Calculated properties

[HSE06] B-Ta2O5 (C2/c), Pb on the Ta site (remark: not checked against measurements): emission linewidth at 300 K for electron capture by the 0 charge state = 0.74 eV
[HSE06] ZnSe, C on the Se site: free-to-bound emission linewidth at 300 K (hole capture in charge state -2) = 0.35 eV
[HSE06] tetragonal ZrO2, Ir on the Zr site: free-to-bound emission linewidth at 300 K (hole capture in charge state -1) = 0.65 eV
[HSE06] Al7BN8 (Cm), Ti on the B site, atomically ordered alloy (remark: this method missed its lab check on levels): free-to-bound emission linewidth at 300 K (hole capture in charge state 0) = 0.67 eV
[DD-RSH-CAM] ordered Hf0.5Zr0.5O2 (Cmmm), Au on the Zr site: free-to-bound emission linewidth at 300 K (hole capture in charge state -2) = 0.79 eV
[DD-RSH-CAM] InAl7N8 (Cm), interstitial Mo, an ordered alloy (remark: a lower state may be missing; this method missed its lab check on levels): emission linewidth at 300 K for electron capture by the +3 charge state = 0.59 eV
[HSE06] ZnInGaO4 (R3m), Re on Ga's site: emission linewidth at 300 K for electron capture by the +3 charge state = 0.69 eV
[HSE06] m-HfO2, interstitial Pd (remark: a lower state may be missing; a charge may not be stable; this method missed its lab check on levels): free-to-bound emission linewidth at 300 K (hole capture in charge state +1) = 0.76 eV